Simulation summary

breaking of the Y-O bond in a cluster model of Y2O3, Y(OH)F(H2O)-OY(OH)2(H2O), on reaction with HCl in the aqueous phase, 1 M pre-complexed etchant, +3 explicit H2O, new metal-ligand bond forms first by LC-ωPBE-D3(BJ)/SMD//B3LYP-D4 (remark: this method missed its lab check; the metal has fewer neighbors than in many solids, so may react far more easily than its film; the metal may hold too few waters; ωB97M-V's barriers on metals are below measured ones; forms with a further bridge, which can be much lower, were left out) -> Gibbs energy of activation at 25 °C taken as the largest increase from the reactants or any preceding minimum 47.8 kJ mol⁻¹, log10(k_Eyring/s⁻¹) per bond at 25 °C with 1 mol/L pre-associated etchant 4.4
gas-phase ion-pair production with cation rearrangement (e⁻ + IrS3 → IrS2⁺ + S⁻ + e⁻) by PBE0-D3(BJ)//ωB97X-D3(BJ) (remark: not checked against measurements; a ground state's spin is unsure) -> thermodynamic threshold energy at 0 K 10.70 eV
Al/Ta co-doped tetragonal HfO2 (P42/nmc) with 6.25% Al and 6.25% Ta on the cation sites, 0% biaxial strain relative to the polar phase's (001) plane, lowest-energy orientation for this phase, one Hf28Al2Ta2O64 SQS cell by r2SCAN+rVV10 (remark: the tetragonal cell is distorted, and is tetragonal only on average) -> mean BEC of Al 3.23 e, mean BEC of Hf 5.15 e, mean BEC of Ta 6.08 e, mean BEC of O -2.54 e
CF2C(O)CC(CF3)O/θ-CuAl2(001) (Al-terminated) by rev-vdW-DF2 (remark: this method missed its lab check) -> ΔEf [H2O(g)/CH4(g)/HF(g)/H2(g) reference] 7.41 eV
Br⁻ formation from gaseous SnClBr by electron-induced ion-pair dissociation, leaving SnCl⁺ by CCSD(T)//ωB97X-D3(BJ) (remark: not checked against measurements) -> thermodynamic threshold energy at 0 K 7.23 eV
single Ir adatom on clean NiAl(110) by rev-vdW-DF2 (remark: the same calculation in r2SCAN+rVV10 missed its lab check on metal adatoms) -> atomic adsorption energy with respect to the isolated atom (negative means binding) -5.950 eV
gas-phase dissociative ionization e⁻ + TaF5(NCMe) → TaF4(NCMe)⁺ + F + 2 e⁻, NCMe: acetonitrile by r2SCAN-D4//ωB97X-D3(BJ) (remark: not checked against measurements) -> thermodynamic threshold energy at 0 K 12.25 eV
polar orthorhombic (Pca2_1) HfO2, La on 3.12% of cation sites, Al on 3.12% of cation sites, compensating O vacancies on 1.56% of O sites, stress-free, single Hf30LaAlO63 special quasirandom structure, collective polarization reversal through the nonpolar tetragonal intermediate by PBEsol (remark: the same calculation in r2SCAN+rVV10 missed its lab check; the tetragonal structure is distorted; real films switch at far lower fields) -> intrinsic switching field from the maximum slope of the energy path, forward 13.2 MV/cm, intrinsic Ec from the steepest slope of the path (backward) 10.1 MV/cm